Calculated properties

Within harmonic transition-state theory on r2SCAN+rVV10//rev-vdW-DF2, the reaction CH3CH2OH* → CH2CH2OH* + H* on Ir(111) precovered with 11.6 F per nm² (1.03 nm² cell) (remark: the same calculation in rev-vdW-DF2 missed its lab check on clean surfaces' barriers; any barrier to entering the layer is left out) is found to have a common logarithm of the reaction probability per surface collision from the gas phase at 300 °C, layer blocking not included of 0.0.
Within harmonic transition-state theory on rev-vdW-DF2, the reaction CH3CH(CH3)OH* → CH3C(CH3)OH* + H* on Ru(0001) precovered with 1.9 (EtCp) per nm² (1.59 nm² cell) (remark: this method missed its lab check on clean surfaces' barriers; any barrier to entering the layer is left out; may be too fast, as any rise to the separated fragments isn't counted) is found to have a common logarithm of the reaction probability per surface collision from the gas phase at 300 °C, layer blocking not included of -6.0.
Within harmonic transition-state theory on rev-vdW-DF2, dissociation of adsorbed O2 into 2 adsorbed O atoms on Rh(111) at a Cl precoverage of 6.0 nm⁻² (1.01 nm² cell) (remark: this method missed its lab check on clean surfaces' barriers; any barrier to entering the layer is left out) is found to have a common logarithm of the reaction probability per surface collision from the gas phase at 300 °C, layer blocking not included of 0.0.
the reaction MoH2Cp2* → MoHCp2* + H* on Mo(110) precovered with 11.4 O per nm² (1.75 nm² cell) was studied in harmonic transition-state theory on RPBE//rev-vdW-DF2 (remark: the layer has a lower arrangement that the search missed; the barrier may be far too high, as the path may not begin at the reactant's lowest pose; the layer rearranges into a higher form than its reference, and a lower one may exist; a lower path, on which other bonds change too, may exist; may be too fast, as any rise to the separated fragments isn't counted), where its common logarithm of the reaction probability per surface collision from the gas phase at 300 °C, layer blocking not included equals -30.3.
Within harmonic transition-state theory on optB88-vdW//rev-vdW-DF2, the reaction Cu(hfac)(vtms)* → Cu(CF3C(O)CC(CF3)O)(vtms)* + H* on Al-terminated θ-CuAl2(001) precovered with 15.9 Al per nm² (1.83 nm² cell, hfac: hexafluoroacetylacetonate, vtms: vinyltrimethylsilane, SiC5H12) (remark: the same calculation in rev-vdW-DF2 missed its lab check on clean surfaces' barriers; the barrier may be far too high, as the path may not begin at the reactant's lowest pose; may be too fast, as any rise to the separated fragments isn't counted) is found to have a common logarithm of the reaction probability per molecule striking the surface from the gas at 300 °C of 0.0.
the dissociation of SiH3Cl* into SiH3* and Cl* on the Si-terminated (112) surface of tetragonal MoSi2 precovered with 16.9 Si/nm² (1.24 nm² cell) was studied in harmonic transition-state theory on RPBE//rev-vdW-DF2 (remark: the layer has a lower arrangement that the search missed; the surface itself rearranges; counts from the reactant's rearranged layer), where its common logarithm of the reaction probability per molecule striking the surface from the gas at 300 °C equals -11.7.
Within harmonic transition-state theory on rev-vdW-DF2, the decomposition of adsorbed Si2H6 to adsorbed SiH3SiH2 and adsorbed H on silicon-terminated C54 TiSi2(111) with 10.3 preadsorbed chlorine atoms per square nanometer (1.36 nm² cell) (remark: this method missed its lab check on clean surfaces' barriers; the layer has a lower arrangement that the search missed; the barrier may be too high, as the path starts above the reactants' lowest state; the surface itself rearranges; counts from the reactant's rearranged layer; the top may be too high, as its layer is in a higher form than the reactant's; may include a further rebuilding of the surface) is found to have a common logarithm of the reaction probability per surface collision from the gas phase at 300 °C, layer blocking not included of -14.1.
the reaction Al(iPr-amd)I2* → Al(iPr-amd)I* + I* on Al/Co-terminated CoAl(110) (iPr-amd: N,N'-diisopropylacetamidinate) was studied in harmonic transition-state theory on RPBE//rev-vdW-DF2 (remark: the program warned about an electronic state), where its common logarithm of the reaction probability per molecule striking the surface from the gas at 300 °C equals 0.0.